Crystal & Space group & Case & Theory & Remark & Result \\
\hline
TiN(001)/a-SiO$_{2}$/TiN(001) stack with 1.7 extra O atoms per nm² & - & N atom (bonded to 1 Si at 1.72 Å and 5 Ti at 2.16 to 2.66 Å; 3.0 Å from the defect's centre; 0.5 Å outside the electrode's outer plane) at an N vacancy (in the electrode's outer plane) in a stack & PBEsol ΔSCF on r2SCAN geometries & atoms' shifts narrowly missed their lab check; one small model of the interface & N 1s core-level shift relative to the same atom in the defect-free structure 0.24 eV; N 1s core-level shift in the initial-state approximation, with respect to the same atom in the absence of the defect 0.22 eV; final-state component of the N 1s CLS vs. the same atom in the defect-free cell 0.02 eV \\
solid Re(Et)O3 & - & molecular crystal, space group P21/c, 4 formula units per primitive cell & r2SCAN+rVV10//rev-vdW-DF2 & the same calculation in rev-vdW-DF2 missed its lab check on differences between like compounds; melting and decomposition are ignored & log₁₀(P$_{sat}$/Pa) at -50 °C -3.4; log₁₀(P$_{sat}$/Pa) at 0 °C -0.1; log₁₀(P$_{sat}$/Pa) at 25 °C 1.1; log₁₀(P$_{sat}$/Pa) at 50 °C 2.2; temperature for a sublimation pressure of 1 Torr 322 K \\
bare Mo(110) & - & band of the N-H stretch of NH bonded to C and two Mo (one mode per cell) at the reacting site after the step aniline → NHPh* + H* (aniline dissociates at a bond to H), 1.1 nm² cell & rev-vdW-DF2 & not checked against measurements; the product may have lower forms & infrared intensity I$_{⊥}$ (per cell, field perpendicular to the surface plane) 0.3 km/mol \\
Cr adatom on Cu(110) & - & - & DFT (PBEsol) & the same calculation in r2SCAN+rVV10 missed its lab check on barriers & hopping diffusion barrier E$_{hop}$ along the lowest-barrier direction 0.184 eV; E$_{d}$ (hopping, second easiest direction) 1.247 eV; E$_{a}$ (exchange mechanism, adatom with surface atom) 0.299 eV \\
aluminium nitride & - & substitutional Hf on the Al site next to substitutional S on the N site, lowest-energy configuration for each charge state & DD-r2SCAN & not checked against measurements & relaxation volume ΔV$_{rel}$ of the 0 charge state 21.2 Å^3; biaxial strain coefficient of the formation energy, (001) plane, tensile strain positive, charge state q = 0 -457 meV/%; dE_f/dε (uniaxial stress ∥ [100], tensile ε > 0, q = 0) -163 meV/% \\
B on Si sites at the (211) twin boundary in C11b MoSi$_{2}$ & - & solute swapped for a Si atom 2.0 Å from the plane of the boundary, one per 0.85 nm² of boundary area & DFT (r2SCAN) & not checked against measurements & bulk-to-segregation-site energy difference for the solute, substitutional in bulk MoSi$_{2}$ as reference (negative = exothermic segregation) -0.28 eV \\
[Sb(H$_{2}$PO$_{4}$)$_{2}$(OH)(H$_{2}$O)](aq) & - & seesaw, singlet, ligand bound by 2 phosphoryl O, protonated at phosphoryl O ×4; ligand, in any protonation state: phosphate & ωB97M-V/SMD//B3LYP-D4 with 12 explicit outer waters & - & sum of IAO charges on the outer-shell water molecules 0.19 e \\
amorphous Zr2Al2O7 & - & reaction Al-O + HCl → Al-Cl + H-O of one molecule with one Al-O bond, at one 1.83 Å bond picked as typical, with the attacked Al bonded to 4 O, and the leaving O to 3 Al and 1 Zr at angles of 92°, 101° and 110° to the bond & PBE0-D3(BJ) on r2SCAN+rVV10 geometries & the same calculation in r2SCAN+rVV10 missed its lab check on reaction energies; a learned potential made the glass; other bonds change too; the search is unsure in glasses with a metal; the molecule falls apart with no barrier; the attacked bond doesn't fully break; includes a lasting rearrangement of the glass & ΔE$_{r}$ with respect to the isolated gas molecule and the empty glass host (exothermic if < 0) 1.70 eV \\
amorphous Ga-Zn mixed oxide with a molar Ga-to-Zn ratio of 1:5 & - & Zn atom (bonded to 5 O; to 4 O without the defect; 3.72 Å from the defect) at an O vacancy (charge +2; the missing O was bonded to 4 Zn; nearest metals Zn at 1.6 Å, Zn at 1.9 Å, Zn at 2.2 Å, Zn at 2.5 Å and Zn at 3.1 Å) & DFT (r2SCAN) & not checked against measurements; a learned potential made the glass; includes a lasting rearrangement of the glass; without the cell's charged background, about 0.2 eV higher per unit of positive charge; with the core hole its sign may differ & Zn 1s binding energy shift in the initial-state approximation, relative to the Zn mean in the pristine film -0.31 eV; initial-state chemical shift of the Zn 1s XPS binding energy from the same atom's defect-free value 0.11 eV \\
bare 4H-SiC(11-20) & - & N atom (bonded to 2 C, and to Si of the surface) of intact adsorbed pyridine, coverage 0.93 per nm² & r2SCAN on r2SCAN+rVV10 geometries & - & net Bader charge of the nitrogen atom in the ground state -1.43 e; atoms-in-molecules (AIM) charge on N with the core vacancy present and its charge counted -1.28 e; core-hole-induced increase in the adsorbate's Bader electron count (overestimates CT) 0.47 \\
monoclinic gallia & - & substitutional Mn on the Ga site, Ga octahedral site, q=+1, 3 unpaired spins, no phonon scattering by free carriers, 1E20 cm-3, T=300 K, relaxation-time approx. & r2SCAN + T-matrix and Boltzmann transport & this method missed its lab check on dopants that give free carriers; the defect's scattering is probably a little low; leaves out scattering by the defect's spin or reorientation & phonon frequency at 50% cumulative lattice thermal conductivity 2.2 THz; phonon MFP Λ at κ$_{cum}$/κ$_{L}$ = 50% 84 nm \\
hydroxylated (0001) slab of hexagonal La$_{2}$O$_{3}$ (OH coverage: 10.0 nm⁻²) & - & C atom (in C6H16HfN2; bonded to 3 H and N; one of 2 alike) of the adsorbed product of the step O-H* + O-Hf(NEtMe)3* → (O)2Hf(NEtMe)2* + HNEtMe (earlier: Hf(NEtMe)4 binds at O-H and loses NEtMe as HNEtMe), surface coverage 0.83 nm⁻² & HSE06 ΔSCF on r2SCAN+rVV10 geometries & not checked against measurements; one of several forms of this termination; the surface is metastable, as it has a lower form; the product may have lower forms; a little less sure, as it converged slowly & carbon 1s core-electron binding-energy shift relative to C bonded to 3 H and N in gaseous Hf(NEtMe)4, averaged over 4 such atoms -1.72 eV \\
Q³ α-cristobalite SiO$_{2}$(101) surface (4.9 SiOH nm⁻²) & - & band of the twist of CH2 bonded to two C (mixed with the bend of CH bonded to two C and Ir; the lower in wavenumber of 2 such; one mode per cell) at the reacting site after the step O-H* + Ir(MeCp)(chd) → O-Ir(chd)* + MeCpH (chd = 1,3-cyclohexadiene), 1.6 nm² surface cell & r2SCAN+rVV10 & such values missed their lab check in r2SCAN+rVV10; the product may have lower forms & harmonic wavenumber 1202 cm-1; harmonic frequency with H replaced by D 930 cm-1 \\
HfSiO4 & I41/amd & N on O's site next to Y on Hf's site, charge 0, Cs symmetry & HSE06 at r2SCAN's lattice & - & length of the defect's N-Si bond 1.768 Å \\
germanium & - & Au on a lattice site, at the measured lattice, charge 0, spin 1/2, about Cs symmetry, nucleus: Ge with 3 Ge at 2.43 to 2.48 Å and 1 Au at 2.48 Å, with the most spin, mean of 2 alike & PBEsol on HSE06 geometries & sensitive to the k-mesh; rough, as it's sensitive to the k-mesh; the isotropic part lacks core polarization & isotropic hyperfine coupling A$_{iso}$ of the ⁷³Ge nucleus -28.4 MHz; uniaxial part (A∥ − A$_{iso}$)/2 of the Ge-73 hyperfine tensor -5.53 MHz \\
Ta2N & P-3m1 & randomly placed Ru atoms on Ta sites, 12.1 per 100 lattice sites, or 18% of the Ta sites & DFT (PBEsol) & - & mass per unit volume 14.8 g/cm3; volume change relative to the perfect crystal with the same number of lattice sites (uncertainty at least 0.5 percentage points) -2.0 % \\